Computed values

With PET-OMAD-S (machine-learned potential), we obtain for WTa$_2$Mo$_2$C$_5$ (space group R3m) a bulk modulus of 325 GPa. With hybrid DFT (HSE06), we obtain for Ca$_2$RhZnO$_6$ (space group C2/m) a magnetic moment of 0.30 μB/atom. Calculations on Sc3TiPd4 (space group I4/mmm) (-1% biaxial strain in the (001) plane) with DFT (r2SCAN) yield a volume of 17.3 Å³/atom. Calculations on USb (space group Fm-3m) with hybrid DFT (HSE06) yield a density of states within about 0.2 eV of the Fermi level of 0.187 states/eV per atom, a spin polarisation near the Fermi level of 59.64 % and a largest spin moment on one atom of 2.773 μB. Experiment gives USb (Fm-3m) an ordered moment of 2.8 μB (NaCl type, for U). With DFT (r2SCAN), we obtain for U4B3C5 (space group Pmm2) (+3.6% uniaxial strain along [100], other dimensions held) a density of states within about 0.4 eV of the Fermi level of 1.252 states/eV per atom, an energy relative to the unstrained cell of 13.90 meV/atom and a uniaxial stress, positive in tension of 9.987 GPa. With MACE-MPA-0 (machine-learned potential), we obtain for Ba$_3$Ta$_2$CrO$_9$ (space group P-3m1) (uniaxial [0001] strain of +2%) an energy relative to the unstrained cell of 2.435 meV/atom and a uniaxial stress, positive in tension of 2.785 GPa. Calculations on V$_4$C$_2$SnPb (space group P-6m2) with DFT (r2SCAN) yield a bulk modulus of 144 GPa. With DFT-PBEsol, we obtain for PuMn$_2$ (space group P6$_3$/mmc) (remark: doubtful) a lowest optical phonon at the zone centre (negative if imaginary) of 51.13 cm⁻¹.